DFT results

HSE06 on r2SCAN geometries gives an O atom (bonded to 1 In and 2 Ga at 1.85 to 2.15 Å) in amorphous In-Ga-Zn-O (In:Ga:Zn = 2:3:1) (defect-free, quenched sample 1) (remark: such values missed their lab check; a learned potential made the glass) a ¹⁷O C_Q of 5.18 MHz.
HSE06 on r2SCAN geometries gives an O atom (bonded to 1 In, 1 Ga and 1 Zn; 3.81 Å from the defect) at an O vacancy (charge +2; the missing O was bonded to 2 In, 1 Ga and 1 Zn; nearest metals In at 2.3 Å, Zn at 2.5 Å, In at 3.0 Å, Ga at 3.3 Å and Ga at 3.4 Å) in a-InGaZnO4 obtained at a quenching rate of 270 K ps⁻¹ (remark: such values missed their lab check; a learned potential made the glass; includes a lasting rearrangement of the glass) a ¹⁷O C_Q of 3.60 MHz.
LAK on r2SCAN geometries predicts that an O atom (bonded to 1 In and 3 Zn; 3.38 Å from the defect) at an O vacancy (charge +2; the missing O was bonded to 3 In; nearest metals In at 1.9 Å, In at 2.1 Å, In at 2.6 Å, Zn at 2.9 Å and Zn at 3.3 Å) in amorphous indium-zinc oxide (1:1 In:Zn) (remark: such values missed their lab check; a learned potential made the glass) has a ¹⁷O C_Q of -2.03 MHz.
HSE06 on r2SCAN geometries predicts that an O atom (bonded to 1 In, 2 Ga and 1 Zn; 2.92 Å from the defect) at an O vacancy (charge 0; the missing O was bonded to 3 Ga; nearest metals Ga at 1.5 Å, Ga at 1.7 Å, Ga at 2.6 Å, Ga at 3.4 Å and Zn at 3.4 Å) in amorphous In-Ga-Zn-O (In:Ga:Zn = 1:2:1) (remark: such values missed their lab check; a learned potential made the glass) has a ¹⁷O C_Q of -2.15 MHz.
LAK on r2SCAN geometries predicts that an O atom (neighbours Zn at 1.98 Å (which has 4 O), In at 2.06 Å (5 O), In at 2.10 Å (5 O); 2.53 Å from the defect) at an O vacancy (charge 0; the missing O was bonded to 2 In and 2 Zn; nearest metals In at 2.0 Å, Zn at 2.0 Å, Zn at 2.1 Å, In at 2.4 Å and Zn at 3.4 Å) in amorphous indium-zinc oxide (1:2 In:Zn) (remark: such values missed their lab check; a learned potential made the glass; it may ionize in a larger cell) has a ¹⁷O C_Q of 5.22 MHz and a η (EFG) of 0.64.
LAK on r2SCAN geometries gives an O atom (bonded to 1 In, 1 Ga and 2 Zn; 2.82 Å from the defect) at interstitial H (charge -1; as H on metal; nearest metals Zn at 1.7 Å, Ga at 1.8 Å, In at 2.6 Å, Ga at 3.2 Å and Zn at 3.2 Å) in amorphous In-Ga-Zn-O (In:Ga:Zn = 3:1:2) (remark: such values missed their lab check; a learned potential made the glass; usually not the lowest form at this charge; the sign means little, as η is near 1) a ¹⁷O C_Q of -2.34 MHz.
r2SCAN with semicore states gives an O atom (bonded to 2 Ga and 1 Zn at 1.82 to 1.99 Å) in amorphous In-Ga-Zn-O (In:Ga:Zn = 1:3:2) (defect-free, quenched sample 4) (remark: such values missed their lab check; a learned potential made the glass) a ¹⁷O C_Q of 5.26 MHz.
r2SCAN predicts that an O atom (bonded to 1 In, 1 Ga and 1 Zn; 3.64 Å from the defect) at interstitial H (charge +1; as a hydroxyl; nearest metals Ga at 2.4 Å, Ga at 2.6 Å, In at 2.6 Å, Ga at 2.8 Å and Ga at 2.9 Å) in amorphous In-Ga-Zn-O (In:Ga:Zn = 1:4:1) (remark: such values missed their lab check; a learned potential made the glass; includes a lasting rearrangement of the glass) has a ¹⁷O C_Q of 3.83 MHz and a η (EFG) of 0.64.
r2SCAN predicts that an O atom (bonded to 3 Ga; 3.81 Å from the defect) at an O vacancy (charge +2; the missing O was bonded to 3 Ga; nearest metals Ga at 2.1 Å, Ga at 2.4 Å, Ga at 3.0 Å, Ga at 3.2 Å and Ga at 3.5 Å) in amorphous Ga2O3 (remark: such values missed their lab check; a learned potential made the glass; the structure isn't a minimum in HSE06; includes a lasting rearrangement of the glass) has a ¹⁷O C_Q of 6.10 MHz and a η (EFG) of 0.11.
LAK on r2SCAN geometries predicts that an O atom (bonded to 2 In and 2 Zn; 3.86 Å from the defect) at interstitial H (charge -1; as H on metal; nearest metals Zn at 1.7 Å, In at 1.9 Å, Zn at 3.2 Å, Ga at 3.3 Å and Ga at 3.3 Å) in amorphous In-Ga-Zn-O (In:Ga:Zn = 1:1:2) (remark: such values missed their lab check; a learned potential made the glass; usually not the lowest form at this charge) has a ¹⁷O C_Q of 2.93 MHz.
LAK on r2SCAN geometries gives an O atom (bonded to 2 In and 1 Ga; 3.96 Å from the defect) at an O vacancy holding one H (charge +1; as H on metal; the missing O was bonded to 2 In and 1 Ga; nearest metals In at 2.1 Å, In at 2.4 Å, Zn at 2.6 Å, Ga at 2.7 Å and Zn at 3.1 Å) in amorphous In-Ga-Zn-O (In:Ga:Zn = 2:1:1) (remark: such values missed their lab check; a learned potential made the glass) a ¹⁷O C_Q of 4.68 MHz.
HSE06 on r2SCAN geometries predicts that an O atom (bonded to 2 In and 1 Ga; 3.44 Å from the defect) at interstitial H (charge -1; as a hydroxyl; nearest metals Zn at 2.4 Å, Zn at 2.4 Å, Zn at 2.6 Å, In at 2.9 Å and In at 3.0 Å) in amorphous In-Ga-Zn oxide (In:Ga:Zn = 2:1:2) (remark: such values missed their lab check; a learned potential made the glass; it may ionize in a larger cell; metals trap two of the electrons, and in HSE06 such forms are almost never as stable as charge +1; includes a lasting rearrangement of the glass) has a ¹⁷O C_Q of 6.09 MHz.
r2SCAN gives an O atom (bonded to 4 In; 3.77 Å from the defect) at interstitial H (charge +1; as a hydroxyl; nearest metals In at 2.4 Å, In at 2.6 Å, In at 2.7 Å, Zn at 2.7 Å and In at 3.1 Å) in amorphous In-Ga-Zn-O (In:Ga:Zn = 4:1:1) (remark: such values missed their lab check; a learned potential made the glass) a ¹⁷O C_Q of 3.60 MHz and a η (EFG) of 0.31.
LAK on r2SCAN geometries predicts that an O atom (bonded to 3 In and 1 Zn; 3.86 Å from the defect) at interstitial H (charge -1; as H on metal; nearest metals In at 1.9 Å, In at 2.1 Å, Ga at 2.2 Å, Zn at 3.0 Å and Zn at 3.1 Å) in amorphous In-Ga-Zn-O (In:Ga:Zn = 5:1:3) (remark: such values missed their lab check; a learned potential made the glass; usually not the lowest form at this charge) has a ¹⁷O C_Q of -2.56 MHz.
r2SCAN with semicore states gives an O atom (bonded to 3 In at 2.08 to 2.26 Å) in amorphous indium-gallium oxide (2:1 In:Ga) (defect-free, quenched sample 2) (remark: such values missed their lab check; a learned potential made the glass) a ¹⁷O C_Q of 5.22 MHz.